Computed values

Task: estimate the HSE06 hybrid DFT result for a Li_Ag center (next to 4 Ag and 12 Au) in SrAu8Ag3 (space group Cm) (11.1% Li-doped).
Answer: density of states within about 0.4 eV of the Fermi level 0.204 states/eV per atom

Task: estimate the r2SCAN meta-GGA result for Ba2Zn (space group I4/mmm).
Answer: formation energy -0.15 eV/atom

Q: What does r2SCAN meta-GGA give for the (001) surface plane of TaNb2 (space group I4/mmm) (thickness t = 14.8 Å)?
A: The density of states within about 0.2 eV of the Fermi level is 1.025 states/eV per atom.

Task: estimate the DFT-LDA result for an Ir_Co center in AgCoF4 (space group Cmmm) (substituted fraction x = 1/4) (remark: not the ground state; doubtful: the moment doesn't fit the electron count, so bands are partly filled on this k-mesh).
Answer: net spin moment of the cell 10.55 μB and largest spin moment on one atom 2.835 μB

Q: What does PET-OMat-S (machine-learned potential) give for the (010) surface plane of SrNi2Ga2 (space group Fddd) (thickness t = 7.8 Å)?
A: The surface energy is 0.94 J/m2.

Q: What does HSE06 hybrid DFT give for CuGePSe (space group R3m) (remark: doubtful: it includes the strain energy of another functional's geometry)?
A: The formation energy is -0.21 eV/atom.

Task: estimate the r2SCAN meta-GGA result for Ru2TaVO8 (space group Imm2).
Answer: transverse speed of sound in a polycrystal 3.723 km/s and elastic Debye temperature 566.5 K

Q: What does EAM (force field) give for the (11-20) surface plane of W6Ag (space group R-3) (thickness t = 11.9 Å)?
A: The surface energy is 3.18 J/m2.

Q: What does HSE12s give for Ti3Ir2NiAl3 (space group P-62m)?
A: The density of states within about 0.4 eV of the Fermi level is 0.165 states/eV per atom.

Task: estimate the r2SCAN+rVV10 result for Mg3ScNi4 (space group P4/mmm).
Answer: volume 14.1 Å³/atom

Q: What does PET-OMat-S (machine-learned potential) give for vanadium replacing copper in cubic Cu3N (substituted fraction x = 1/24)?
A: The substitution energy is 0.45 eV.

Task: estimate the r2SCAN meta-GGA result for Mn2FeGe3 (space group Cmmm).
Answer: volume 14.9 Å³/atom